Calculated properties

Crystal	Case	Functional	Remark	Result
chlorine incorporated in place of oxygen in the amorphous InGaZnO4 network	on O site, pre-defect bond distances to Zn/In/In = 1.96/2.03/2.08 Å	DFT-HSE06	a learned potential made the glass; not checked against measurements; one site in one model; the ion has left its site, so it's more like an interstitial near a neutral vacancy	transition level (1+/1-) below Ec -0.05 eV
H_i defect in amorphous In-Ga-Zn oxide, cation ratio In:Ga:Zn = 10:1:1	averaged over sites	DFT-HSE06	a learned potential made the glass; not checked against measurements; the RPA puts such levels lower in energy	+1/-1 charge-state transition level measured downward from the CBM (non-hydride configurations excluded at -1) -1.33 eV
F occupying the oxygen site in amorphous 1:1:2 In-Ga-Zn oxide	site: O, original bonds: O–Ga 1.79 Å, O–Ga 1.85 Å, O–Zn 1.94 Å	DD-PBE0	a learned potential made the glass; not checked against measurements; one site in one model	transition level (1+/1-) below Ec -0.35 eV
F occupying the oxygen site in amorphous 1:4:1 In-Ga-Zn oxide	site: O, original bonds: O–Ga 1.83 Å, O–Ga 1.92 Å, O–Ga 2.15 Å	DFT-r2SCAN	a learned potential made the glass; not checked against measurements; one site in one model; in a larger cell the conduction band may take its electrons	transition level (1+/1-) below Ec -0.60 eV
N occupying the oxygen site in amorphous 1:2:1 In-Ga-Zn oxide	at an O site originally bonded to Ga at 1.84 Å, Zn at 1.88 Å, Ga at 1.88 Å	HSE06 (relaxed in HSE06)	a learned potential made the glass; not checked against measurements, and a related check on crystals missed; one site in one model; may include the glass's own relaxation	donor ionization energy (1+/0) 0.22 eV; acceptor level (0/1-) below Ec 0.86 eV; transition level (1+/1-) above Ev 2.38 eV; donor level (1+/0) above Ev 2.70 eV; acceptor ionization energy (0/1-) 2.06 eV
F on O's site in amorphous In-Ga-Zn oxide (In:Ga:Zn = 2:1:1)	at an O site originally bonded to In at 2.02 Å, In at 2.06 Å, In at 2.12 Å	HISS	a learned potential made the glass; not checked against measurements; one site in one model; the ion has left its site, so it's more like an interstitial near a neutral vacancy	transition level (1+/1-) below Ec -0.42 eV
interstitial O in amorphous In-Ga-O with an In/Ga atomic ratio of 1/1	averaged over sites	HSE06 (relaxed in HSE06)	a learned potential made the glass; not checked against measurements, and a related check on crystals missed; the RPA puts such levels lower in energy	transition level (0/2-) below Ec 0.98 eV
O at an interstitial site in a-Ga2O3	where at net charge 0 the defect is a peroxide dumbbell, its two O ends bound to Ga at 1.95/2.01 Å and 2.02/2.13 Å respectively	HSE06 (relaxed in HSE06)	a learned potential made the glass; not checked against measurements, and a related check on crystals missed; the RPA puts such levels lower in energy; one site in one model	transition level (0/2-) below Ec 1.50 eV
nitrogen incorporated in place of oxygen in an amorphous Ga-Zn-O network (Ga-to-Zn ratio of 1 to 2)	at an O site with original Zn–O bond lengths of 1.95, 1.97, 2.00 and 2.02 Å	HSE06 (relaxed in HSE06)	a learned potential made the glass; not checked against measurements, and a related check on crystals missed; the RPA puts such levels lower in energy; one site in one model	transition level (1+/1-) below Ec 1.03 eV
fluorine incorporated in place of oxygen in an amorphous In-Zn-O network (In-to-Zn ratio of 1 to 2)	at the oxygen position bound to zinc at 1.92, 1.99 and 2.08 Å and to indium at 2.10 Å before defect formation	DFT-HSE06	a learned potential made the glass; not checked against measurements; one site in one model; a lower form of another sort isn't counted	transition level (1+/1-) below Ec -0.94 eV
nitrogen incorporated in place of oxygen in an amorphous In-Ga-O network (In-to-Ga ratio of 3 to 1)	parent site O, CN = 4: Ga (1.85 Å), In (2.17, 2.31, 2.32 Å)	DFT-HSE06	a learned potential made the glass; not checked against measurements, and a related check on crystals missed; a single hole may be bound too weakly; one site in one model; includes a lasting rearrangement of the glass	donor ionization energy (1+/0) 0.51 eV; acceptor level (0/1-) below Ec 0.75 eV; donor level (1+/0) above Ev 1.74 eV; acceptor ionization energy (0/1-) 1.51 eV
O-site vacancy in amorphous quaternary In–Ga–Zn–O, In:Ga:Zn = 3:1:1	averaged over sites	HISS	a learned potential made the glass; not checked against measurements; leaves out sites that trap nothing, so probably too deep for the whole film; some of its traps are shallow in r2SCAN, and may ionise in a larger cell	transition level (2+/0) below Ec -0.03 eV; trap depth below EC of the (+2/0) level, after any downhill migration hop in each charge state -0.20 eV; thermodynamic +2/0 transition level measured down from the CBM, both charges on a single site 0.05 eV